First-principles data

According to HISS + transition-state theory with a kT/h prefactor, near-interface Si dangling bond (back bonds: 2 Si, 1 O) in HfSiO4 on Si(001) (0.6 Å into the Si from interface 2, the lower (001) face of Si against HfSiO4, total charge 0, reaction: Si-H → bare Si + H in a nearby bond) (remark: one path at one site in one model; the products have a lower arrangement; the same calculation in HSE06 missed its lab check) has a log10 of the zero-point-corrected reverse rate per second (at 125 °C) of 5.8 and a log10 of the zero-point-corrected reverse rate per second (at 400 °C) of 9.0.
At the r²SCAN+rVV10 + transition-state theory with a kT/h prefactor level, an O vacancy near the interface of amorphous HfO2 on monolayer WS2 (3.2 Å into the amorphous HfO2 from interface 1, total charge +1, reaction: H in the O vacancy → the vacancy + H on a nearby anion) (remark: one path at one site in one model; the products have a lower arrangement; not checked against measurements) shows a log10 of the zero-point-corrected reverse rate per second (at 125 °C) of 9.5 and a log10 of the zero-point-corrected reverse rate per second (at 400 °C) of 11.1.